[r²SCAN+rVV10] OH-covered a-SiO2 with 4.1 OH nm⁻², reaction O-H* + O-SiHCl2* → (O)2SiHCl* + HCl (later ligand exchange; following O-H* + SiHCl3 → O-SiHCl2* + HCl; the grafted Si is bonded to one O of the surface), surface supercell of 1.45 nm² (remark: one patch of a glass that a learned potential made): change in activation barrier due to zero-point energy = -0.01 eV, change in the reaction energy on including ZPE, with the products fully separated = -0.12 eV
[r²SCAN+rVV10] otherwise saturated Cl/Si(001)-(2×1) surface, reaction SiHCl3(g) → SiCl3* + H* (dissociative adsorption) at the two atoms of one dimer (bare Si and bare Si), simulation cell of area 2.36 nm²: zero-point correction to the barrier height measured from the adsorbed reactants = -0.03 eV, zero-point energy correction to the transition-state energy relative to the separated reactants = -0.02 eV, vibrational zero-point contribution to the adsorption energy ΔE_ads in the pre-reaction complex = 0.01 eV, zero-point correction to the reaction energy (from the separated reactants to the product) = 0.02 eV
[r²SCAN+rVV10] H-covered Si(111), reaction H* + H* → H2(g) (recombinative desorption) at two neighbouring top atoms (Ge-H and Ge-H), 1.15 nm² cell: change in activation barrier due to zero-point energy = -0.09 eV, change in the reaction energy on including ZPE, with the products fully separated = -0.14 eV